[DFT (r2SCAN)] As diffusion along the coincidence interface between Rh (111) and the Al-terminated (0001) face of α-Al2O3, surface cell ratio 3:1, misorientation 30°, ε1 = -2.2% and ε2 = -2.2% in Al2O3 (remark: this method missed its lab check; an idealized interface; the cell's two interfaces act on each other across the thin layer): migration barrier of the pair of substitutional As and a vacancy on Rh sites (along [-101]) = 1.40 eV, migration barrier of the pair of substitutional As and a vacancy on Rh sites (along [1-21]) = 1.40 eV